First-principles data

C22H28N2O4 (space group P-1, no. 2) by r2SCAN+rVV10 => effective mass of conduction electrons along a direction inclined 8° to the reciprocal lattice vector a* 6.8 m0, m_e* at 19° from b 15 m0, electron effective mass at 14° from [011] 28 m0
CaPtSb (space group P-6m2, no. 187) by DFT (r2SCAN) => Sb NQCC (absolute value) 51.5 MHz, highest ν_NQR(Sb) 15.5 MHz